Computed values

formula & space group & method & bulk modulus B$_0$ [GPa] \\
\hline
ZnAl2GeN4 & I-42m & r²SCAN & 200 \\
Y7In3N2 & Cmmm & r²SCAN & 77 \\
Sc$_2$Fe$_3$Si$_5$ & P4/mnc & r²SCAN & 159 \\
Pd8Ge2P & C2/m & r²SCAN & 166 \\
CaAgO$_2$ & C2/m & r²SCAN & 106 \\
Sr$_2$Al$_3$Ge & P$\bar{6}$m2 & r²SCAN & 46 \\
Ba$_2$Ag(PO$_4$)$_2$ & C2/m & r²SCAN & 62 \\
ordered LaGa$_{0.25}$Al$_{0.75}$ & Pmm2 & r²SCAN & 44 \\
BaMnSe$_2$ & P2$_1$/c & r2SCAN+rVV10 & 41 \\
La$_2$W$_2$N$_5$ & P4/mmm & r²SCAN & 213 \\
Ti3AsN & Cmcm & r²SCAN & 185 \\
MnInSn$_2$Se$_5$ & Cmc2$_1$ & r2SCAN+rVV10 & 24 \\